{"formula": "rhombohedral ordered Hg0.4Cd0.6Te", "sg": "R3m", "case": "+2% (11-20) biaxial strain, out-of-plane dimension fixed", "xc": "SOGGA", "total energy per atom referenced to zero strain [meV/atom]": 7.205, "average in-plane normal stress (+ tensile, − compressive) [GPa]": 1.761}
{"formula": "Hf3Si3N8", "sg": "C2", "case": "+0.5% biaxial strain in the (001) plane", "xc": "DFT (PBEsol)", "total energy per atom referenced to zero strain [meV/atom]": 0.561, "average in-plane normal stress (+ tensile, − compressive) [GPa]": 1.703}
{"formula": "Ca4Mg4Si3Ge", "sg": "I4mm", "case": "+0.5% biaxial strain in the (001) plane", "xc": "PET-MAD-S 1.6 (machine-learned potential)", "total energy per atom referenced to zero strain [meV/atom]": 0.363, "average in-plane normal stress (+ tensile, − compressive) [GPa]": 0.489}
{"formula": "cubic ordered Mg0.5Zn0.5Pt3", "sg": "Fm-3m", "case": "ε_biax = -0.8% in the (111) plane", "xc": "PET-OMAD-S (machine-learned potential)", "total energy per atom referenced to zero strain [meV/atom]": 2.252, "average in-plane normal stress (+ tensile, − compressive) [GPa]": -3.027}